Calculated properties

- N_O in amorphous In-Ga-Zn-O (In:Ga:Zn = 3:1:1), E$_F$ at CBM, vs. ½N$_2$ and ½O$_2$, original O-site coordination: 1 Ga (1.87 Å) + 3 In (2.18, 2.25, 2.30 Å): DFT-HSE06 (remark: a learned potential made the glass; not checked against measurements, and a related check on crystals missed; one site in one model) energy required to form the defect in charge state +1 5.91 eV, energy required to form the defect in charge state -1 3.98 eV
- substitutional N at the O site in low-density amorphous InGaZnO$_4$ (ρ = 5.24 g/cm³), E$_F$ at the CB minimum, chemical potentials set to half the N$_2$ and O$_2$ energies, oxygen site previously 1.82 Å from Ga, 1.90 Å from Zn and 2.11 Å from In: DD-PBE0 (remark: a learned potential made the glass; not checked against measurements, and a related check on crystals missed; a single hole may be bound too weakly; one site in one model) energy required to form the defect in charge state 0 4.66 eV
- self-trapped holes (a peroxide at charge +2) in amorphous In-Ga-Zn oxide (In:Ga:Zn = 1:3:6), on atoms within a few Å of an O site at the top of the valence band, originally bonded to Zn at 1.87 Å, Zn at 1.91 Å, Zn at 1.92 Å, Fermi level at the conduction band minimum, against the perfect film: DD-PBE0 (remark: a learned potential made the glass; not checked against measurements, and a related check on crystals missed; one site in one model) energy required to form the defect in charge state +2 5.19 eV
- Ru(CH$_3$)F$_4$ on Ru(0001): r2SCAN+rVV10//rev-vdW-DF2 (remark: the same calculation in rev-vdW-DF2 missed its lab check; some starts fell apart, so it may be short-lived) formation energy referenced to solid Ru and gas-phase CH$_4$, HF and H$_2$ -0.32 eV
- CH$_2$C adsorbed on tetragonal MoSi$_2$(110) with mixed Mo/Si termination: rev-vdW-DF2 (remark: this method missed its lab check) formation energy relative to CH$_4$(g) and H$_2$(g) 1.50 eV
- N-for-O substitution in amorphous Ga-Zn oxide with 2 Ga to every 1 Zn, O position with first-shell Ga at 1.84, 1.88 Å and Zn at 1.96 Å in the undefected host, E$_F$ at the CB minimum, (1/2)N$_2$ and (1/2)O$_2$ as energy references: HSE06 (relaxed in HSE06) (remark: a learned potential made the glass; not checked against measurements, and a related check on crystals missed; one site in one model) energy required to form the defect in charge state +1 6.43 eV, energy required to form the defect in charge state 0 4.86 eV, energy required to form the defect in charge state -1 3.09 eV
- Mo(cyclo[CCHCHCHCH]) adsorbed on Mo(110): rev-vdW-DF2 (remark: this method missed its lab check) formation energy E$_f$ with respect to solid molybdenum and gaseous CH$_4$ and H$_2$ 5.07 eV
- water interstitial (H2O or 2 OH) in amorphous In-Ga-Zn oxide of atomic ratio In:Ga:Zn = 1:3:2, at a site beside a void where it rests at charge 0 as two hydroxyls, with O bonded to Ga at 1.86 Å, Zn at 1.94 Å, and O bonded to Ga at 1.87 Å, Fermi level at the conduction band minimum, against water vapour: DFT-HSE06 (remark: a learned potential made the glass; not checked against measurements, and a related check on crystals missed; without dispersion; one site in one model) energy required to form the defect in charge state 0 -0.87 eV
- interstitial F in amorphous In-Ga oxide (In:Ga = 1:2), mean over sites, Fermi level at the conduction band minimum, against ½F2: HSE06 (relaxed in HSE06) (remark: a learned potential made the glass; not checked against measurements) energy required to form the defect in charge state -1 -3.21 eV
- CH$_3$C(C)C(CH)CH$_3$ adsorbed at the Ru/Si-terminated (110) face of CsCl-type RuSi: rev-vdW-DF2 (remark: this method missed its lab check) formation energy relative to CH$_4$(g) and H$_2$(g) 5.91 eV
- substitutional fluorine impurity (F_O) in amorphous Ga$_2$O$_3$, for E$_F$ at the conduction band minimum and ½F$_2$ and ½O$_2$ reservoirs, at the oxygen site formerly bound to gallium at 1.83, 1.91 and 1.92 Å: HISS (remark: a learned potential made the glass; not checked against measurements; one site in one model; the ion has left its site, so it's more like an interstitial near a neutral vacancy) energy required to form the defect in charge state -1 0.09 eV
- interstitial oxygen in amorphous indium gallium zinc oxide (In:Ga:Zn = 2:1:1), at a site where it rests at charge 0 as a peroxide ion, with O bonded to In at 2.25 Å, In at 2.30 Å, In at 2.63 Å, and O bonded to In at 2.18 Å, In at 2.29 Å, In at 2.30 Å, Fermi level at the conduction band minimum, against ½O2: HSE06 (relaxed in HSE06) (remark: a learned potential made the glass; not checked against measurements, and a related check on crystals missed; one site in one model; includes a lasting rearrangement of the glass) energy required to form the defect in charge state 0 1.05 eV, energy required to form the defect in charge state -1 0.38 eV, energy required to form the defect in charge state -2 -1.06 eV
- N-precovered Rh(111) (6.0 N per nm²) with adsorbed RhCl(PF3), 1.01 nm² surface supercell: rev-vdW-DF2 (remark: this method missed its lab check on clean surfaces; the layer has a lower arrangement that the search missed) formation energy with Rh(s), HCl(g), HF(g), PH$_3$(g) and H$_2$(g) as reference species -2.85 eV, coverage-induced change in adsorption energy from the clean surface (positive if weaker) 0.35 eV
- O vacancy defect near the interface of an amorphous Al$_2$O$_3$ film with a β-Ga$_2$O$_3$(-201) substrate, 3.1 Å into the β-Ga2O3 from interface 2, at a site bonded to 3 Ga, Fermi level at the VBM of β-Ga2O3, against O2 molecules: HISS (remark: one site in one model; not checked against measurements) formation energy of the +2 charge state -3.06 eV, formation energy of the +1 charge state 1.31 eV, formation energy of the 0 charge state 5.21 eV
- SiClN(C(CH3)(NCH3))(CH3) adsorbed on Si-terminated NiSi2(111): optB88-vdW//rev-vdW-DF2 (remark: the same calculation in rev-vdW-DF2 missed its lab check) formation energy relative to CH$_4$(g), NH$_3$(g), SiH$_4$(g), HCl(g) and H$_2$(g) 1.89 eV
- Al(C2H5)3Br adsorbed on Al-terminated γ-TiAl(110): optB88-vdW//rev-vdW-DF2 (remark: the same calculation in rev-vdW-DF2 missed its lab check) formation energy referenced to solid Al and gas-phase HBr, CH$_4$ and H$_2$ 1.52 eV